Computed values

CaLa₂PdO₆ in P2₁/c, mobile holes (h⁺) by r²SCAN + spin-orbit coupling → Seebeck coefficient at 300 K (doping 1e+18 per cm³) 727 μV/K, Seebeck coefficient at 300 K (doping 1e+19 per cm³) 529 μV/K, Seebeck coefficient at 300 K (doping 1e+20 per cm³) 332 μV/K, Seebeck coefficient at 300 K (doping 1e+21 per cm³) 144 μV/K